Calculated properties

When monoclinic Ni3AuCu2Sn2 (Pm) (+2.4% biaxial strain in the (001) plane) is calculated with DFT (PBEsol), the lattice strain perpendicular to the (001) planes is -2.608 %.
When K2MgH4 (I4/mmm) (+1.2% biaxial strain in the (001) plane) is calculated with DFT (PBEsol), the lattice strain perpendicular to the (001) planes is -0.623 %.
When chalcopyrite CuGaSe2 (I-42d) (-1.6% biaxial strain in the (001) plane) is calculated with DFT (PBEsol), the lattice strain perpendicular to the (001) planes is 1.953 %.
When RbFeF4 (P4/mmm) (+3% biaxial strain in the (001) plane) is calculated with r2SCAN meta-GGA, the lattice strain perpendicular to the (001) planes is -1.418 %.
When tetragonal HgZn2Sn3P6 (P-4m2) (-1.5% biaxial strain in the (001) plane) is calculated with DFT (PBE), the lattice strain perpendicular to the (001) planes is 1.439 %.
We ran DFT (PBE) on Cd2ZnSe3 (I-4m2) (-1% biaxial strain in the (001) plane) and found that its lattice strain perpendicular to the (001) planes is 1.266 %.
When Fe2Pt3Ni3 (P-4m2) (-3% biaxial strain in the (001) plane) is calculated with DFT (PBEsol), the lattice strain perpendicular to the (001) planes is 3.365 %.
When L10 NiFe (P4/mmm) (+0.75% biaxial strain in the (001) plane) is calculated with DFT (PBEsol), the lattice strain perpendicular to the (001) planes is -0.716 %.
When tetragonal RuCo4Si10 (I4/mmm) (-2% biaxial strain in the (001) plane) is calculated with DFT (PBE), the lattice strain perpendicular to the (001) planes is 2.878 %.
We ran DFT (PBEsol) on tetragonal Ni6GaAl (P4/mmm) (-1.5% biaxial strain in the (001) plane) and found that its lattice strain perpendicular to the (001) planes is 1.902 %.
When tetragonal Ba2TiSnO6 (P4mm) (+1% biaxial strain in the (001) plane) is calculated with DFT (PBE), the lattice strain perpendicular to the (001) planes is -0.868 %.
We ran DFT (PBEsol) on HfSiSe (P4/nmm) (-2% biaxial strain in the (001) plane) and found that its lattice strain perpendicular to the (001) planes is 2.051 %.
We ran DFT (PBEsol) on tetragonal CoPt2NiAl4 (I4mm) (+1% biaxial strain in the (001) plane) and found that its lattice strain perpendicular to the (001) planes is -1.530 %.
We ran DFT (PBE) on tetragonal KLaTi2O6 (I-42m) (-0.8% biaxial strain in the (001) plane) and found that its lattice strain perpendicular to the (001) planes is 0.647 %.
When Pb2TiSnO6 (I4mm) (-1% biaxial strain in the (001) plane) is calculated with DFT (PBEsol), the lattice strain perpendicular to the (001) planes is 1.259 %.
When KCdSb (P4/nmm) (-2% biaxial strain in the (001) plane) is calculated with DFT (PBEsol), the lattice strain perpendicular to the (001) planes is 1.581 %.